HSE06 run on PbSbAsO6 (space group P312) (remark: doubtful: it includes the strain energy of another functional's geometry) finished: mixing enthalpy with respect to P-31m PbSb2O6 and P-31m PbAs2O6 = 14.36 meV atom⁻¹